Computed values

Within r²SCAN, ThPtAg in No. 63 is found to have a net magnetic moment μ of 0.00 Bohr magnetons per atom. Within r²SCAN, cubic SrVO₃ in No. 221 is found to have a net magnetic moment μ of 0.20 Bohr magnetons per atom.